## ALD surface step MoO₂Br₂* + B* → MoO₂Br* + BBr* on Mo(110) with 23.2 nm⁻² of preadsorbed B, 1.12 nm² cell
r2SCAN+rVV10//rev-vdW-DF2 results
remark: the same calculation in rev-vdW-DF2 missed its lab check on clean surfaces' barriers; only an estimate, as no saddle converged
energy barrier measured from the isolated adsorbed reactants: 0.21 eV

## CHCHCCH + O → CHCCHC + OH reaction with all species adsorbed on Ru(101̄5)
rev-vdW-DF2 results
remark: this method missed its lab check
energy barrier measured from the isolated adsorbed reactants: 1.31 eV